Simulation summary

With r²SCAN+rVV10, we obtain for Sn4Ge6SiC in Cm (remark: doubtful: it includes the strain energy of another functional's geometry) a ΔH_mix relative to Sn2Ge3C (Imm2) and Sn2Ge3Si (Imm2) of 8.808 meV/atom.